Simulation summary

- (10-10) MgZn2-type HfAl2 surface, 4.5 Å slab: MACE-MPA-0 (machine-learned potential) surface energy γ 1.57 J/m^2
- InOCl [Pmmn], sheet, 2 layers: HSE06 ionization potential 8.72 eV
- (001) ordered Ge0.5Si0.5O2 surface [C2], 19.0 Å slab: HSE06@PBE ionization potential 9.49 eV
- SiGe [P3m1], (11-20) surface, 6.0 Å film, hydrogen-capped: RPBE ionization potential 4.69 eV
- K4ZnP2 [R-3m], S replacing P (S(P)), site fraction 1/8: PBEsol (remark: doubtful: the moment doesn't fit the electron count, so bands are partly filled on this k-mesh) cell spin magnetic moment 0.750 μB, largest local spin magnetic moment μ_spin 0.023 μB
- Sc4Al3Ru [Im-3m]: PBE compression modulus 94 GPa
- ordered ZrSe1.5S0.5 [Cm]: PBE0@PBE (remark: doubtful: the step to a band edge, which was taken from another method's bands, may not hold here) calculated band-gap energy 1.56 eV
- ordered Sn0.75Si0.25O2 [R-3], neutral O monovacancy (V(O)) (next to 3 Sn), cell size N_atoms = 24: PBE0@PBE calculated widest DOS gap near the Fermi level E_F 2.430 eV, calculated HOMO-LUMO gap 2.430 eV
- magnesium indium selenide [R-3m], neutral In self-interstitial (In(i)), cell size N_atoms = 28: rev-vdW-DF2 calculated HOMO-LUMO gap 0.000 eV
- (010) ordered In0.6Al0.4P0.8Sb0.2 surface [Cm], 8.2 Å slab: PBEsol ionization potential 5.28 eV
- TiSn4S10 [C2/m]: PBE+D3(BJ) formation energy from the elements -0.69 eV atom⁻¹
- (100) MnP-type tungsten phosphide surface [Pnma], 14.2 Å slab: PBE WF 4.95 eV